Calculated properties

Within r²SCAN+rVV10, non-polar orthorhombic Hf0.5Zr0.5O2 (space group Pbcn) doped with 18.8 cat.% Sn (fully relaxed, single Hf13Zr13Sn6O64 SQS) is found to have an average effective coordination number of O of 2.9 and a mean interatomic distance from O to its bonded neighbors of 2.084 angstrom.

Within r²SCAN+rVV10, antipolar orthorhombic ZrO2 (Pbca) with 3.12 cat.% Al, 3.12 cat.% Ga and charge-compensating oxygen vacancies (1.56% of O sites) (fully relaxed, single Zr30AlGaO63 SQS) is found to have an average effective coordination number of O of 3.3 and a mean interatomic distance from O to its bonded neighbors of 2.128 angstrom.

wurtzite Al0.83Sc0.17N doped with O (12.5% of anion sites), charge-compensated by cation vacancies (4.17% of cation sites) (fully relaxed, single Al38Sc8N42O6 SQS) was studied in r²SCAN+rVV10, where its average effective coordination number of O equals 2.8 and its mean interatomic distance from O to its bonded neighbors equals 1.835 angstrom.

Ti-doped polar orthorhombic Hf0.5Zr0.5O2 (Pca2₁) with Ti on 18.8% of cation sites (fully relaxed, single Hf13Zr13Ti6O64 SQS) was studied in r²SCAN+rVV10, where its average effective coordination number of O equals 3.2 and its mean interatomic distance from O to its bonded neighbors equals 2.100 angstrom.